Ti3Ta2C4 (space group C2/m); r2SCAN; lattice parameter a: 10.20 angstrom; b: 3.108 angstrom; c: 7.526 angstrom; density ρ: 8.836 g/cm^3; mean distance to the closest neighbouring atom: 2.116 angstrom; lattice parameter β (conventional cell): 119.4 deg
Ga3V5 (space group I-4m2); PBEsol; atomic volume: 13 Å³/atom